{"formula": "calcium tin sulfide CaSnS3", "sg": "Pnma", "xc": "HSE06+D3", "calculated least direct gap [eV]": 1.90, "calculated band gap with spin-orbit coupling [eV]": 1.51, "density [g/cm³]": 4.16, "energy above competing phases [meV/atom]": 31, "measured": "CaSnS3 (orthorhombic, Pnma): band gap 1.72 eV (film)"}
{"formula": "calcium copper zinc phosphide Ca2CuZn2P3", "sg": "P63/mmc", "xc": "HSE06", "calculated least direct gap [eV]": 1.28}
{"formula": "SbAsTe2S", "sg": "P3m1", "xc": "r2SCAN+rVV10", "calculated least direct gap [eV]": 0.65}
{"formula": "Zn2Ni3O8", "sg": "P4332", "xc": "r2SCAN+U", "calculated least direct gap [eV]": 1.13}
{"formula": "cesium neodymium sulfide CsNdS2", "sg": "P63/mmc", "xc": "HSE06", "remark": "4f levels left out", "calculated least direct gap [eV]": 3.50, "calculated band gap with spin-orbit coupling [eV]": 3.02}
{"formula": "Sn3GeO8", "sg": "Immm", "xc": "HSE06", "calculated least direct gap [eV]": 2.84}
{"formula": "thallium copper zirconium selenide TlCuZrSe3", "sg": "Cmcm", "xc": "HSE06", "calculated least direct gap [eV]": 1.08}
{"formula": "GaGePN4", "sg": "R3", "xc": "HSE06", "calculated least direct gap [eV]": 4.88}